DFT results

We ran rev-vdW-DF2 on Hf3Zr2S5Se5 (Cm) and found that its mh* (harmonic average over directions) is 0.272 m_0.
When Al₄Ga₃InN₆P₂ (Cm) is calculated with DFT (r2SCAN), the mh* (harmonic average over directions) is 0.794 m_0 and the ΔE_mix vs. Cmm2 Ga₂Al₂N₃P and Cmm2 In₂Al₂N₃P is 16.67 meV per atom.
When PbBa₂F₆ (Immm) is calculated with N12, the mh* (harmonic average over directions) is 3.449 m_0.
We ran SG4 on Al₆As₅N (P31m) and found that its mh* (harmonic average over directions) is 0.297 m_0, its median photon energy of the optical transitions is 4.202 eV and its ΔE_mix vs. P63mc AlN and P63mc AlAs is 85.95 meV per atom.
We ran DFT (LDA) on PtTi₂S₄Se₂ (Cm) (remark: doubtful: the gap is so narrow that the bands may be inverted) and found that its mh* (harmonic average over directions) is 0.445 m_0.
When SnLiRbCl₆ (P312) is calculated with HSE12 (remark: doubtful), the mh* (harmonic average over directions) is 6.571 m_0.
We ran revTPSS on Hg₂MgS₃ (Imm2) and found that its mh* (harmonic average over directions) is 0.258 m_0.
We ran SCAN+rVV10 on TiHfS₄ (C2/m) and found that its mh* (harmonic average over directions) is 0.300 m_0.
When SrLaAgSTe2 (Cmcm) is calculated with BEEF-vdW, the mh* (harmonic average over directions) is 0.595 m_0.
We ran DFT (PBEsol) on ZnLiKTe₂ (I4̄m2) (remark: doubtful) and found that its mh* (harmonic average over directions) is 0.636 m_0.
When Zn₆Cd₂Se₅STe₂ (Cm) is calculated with DFT (r2SCAN), the mh* (harmonic average over directions) is 0.286 m_0 and the ΔE_mix vs. Imm2 CdZn₃Se₃Te and Imm2 CdZn₃S₃Te is 1.565 meV per atom.
When Cd₂Mg₂S₃Te (P3m1) is calculated with DFT (r2SCAN), the mh* (harmonic average over directions) is 0.367 m_0.
When Ca2H3F (Pmc21) is calculated with DFT (r2SCAN) (remark: doubtful), the mh* (harmonic average over directions) is 2.388 m_0.
We ran DFT (PBEsol) on Sc₄SiGe₃O₁₄ (R3̄m) and found that its mh* (harmonic average over directions) is 1.672 m_0 and its median photon energy of the optical transitions is 8.020 eV.
When a sheet of LuOBr (R-3m) (1 layer) is calculated with r2SCAN+D4, the mh* (harmonic average over directions) is 1.424 m_0.
When Pb₄SSeTe₂ (C2/m) is calculated with DFT (PBEsol) (remark: doubtful), the mh* (harmonic average over directions) is 0.106 m_0.